Computed values

beta-TaNO, +1.5% uniaxial strain along [100], other dimensions held by PET-MAD-S 1.6 (machine-learned potential) -> strain energy 3.375 meV per atom, tension-positive uniaxial stress 6.675 GPa
β-Si3N4 (P63/m, No. 176), -2.4% biaxial strain in the (0001) plane by PBEsol -> out-of-plane strain normal to (0001) 1.179 %